Computed values

- Rh2CuZn3 in Cmmm, #65: r2SCAN meta-GGA spectral extent of optical hyperbolicity 0.00 eV, average interband ε₂ between 800 and 2500 nm 30
- CaZrPt in P4/nmm: r2SCAN meta-GGA spectral extent of optical hyperbolicity 0.00 eV, average interband ε₂ between 800 and 2500 nm 14
- UAl2Si in P4/mmm, #123: r2SCAN meta-GGA spectral extent of optical hyperbolicity 0.00 eV, average interband ε₂ between 800 and 2500 nm 36
- Sm2Rh3Ge in R-3m: r2SCAN meta-GGA spectral extent of optical hyperbolicity 0.00 eV, average interband ε₂ between 800 and 2500 nm 36